## interstitial O near the interface of amorphous Al2O3 on bixbyite In2O3(001), 0.0 Å into the amorphous Al2O3 from interface 2, bonded to 2 Al + 1 O at charge +2, bonded to 4 In at charge -2
hybrid DFT (HSE06) results
remark: one site in one model; one charge is only metastable; its depth differs with its charge; this method missed its lab check; includes rebonding
vertical level above valence band of bixbyite In2O3 (charge -1 to 0): 0.48 eV
relaxation energy after the vertical transition (charge -1 to 0): 2.67 eV
mass-weighted displacement ΔQ between the charge states (0/-1): 17.1 amu^½ Å